First-principles data

| Crystal | Space group | Method | C44 [GPa] | Hill-averaged Poisson ratio | Longitudinal sound speed in the polycrystalline material [km s⁻¹] | Shear sound speed (polycrystalline) [km s⁻¹] | θD from elastic constants [K] |
|---|---|---|---|---|---|---|---|
| CaAuBi2 | #129 | PET-MAD-S 1.6 (machine-learned potential) | 12.86 | 0.351 | 2.643 | 1.266 | 141.2 |